First-principles data

ScTe (P63/mmc), started as P63/mmc by PET-OMAD-S (machine-learned potential) -> total energy with respect to the NiAs structure type 2.150 meV per atom
TiTe (F-43m) by WC (remark: doubtful: it includes the strain energy of another functional's geometry) -> total energy with respect to the NiAs structure type 607.6 meV per atom
WC-type MoN by PET-MAD-S 1.6 (machine-learned potential) (remark: doubtful: it includes the strain energy of another functional's geometry) -> total energy with respect to the NiAs structure type 74.74 meV per atom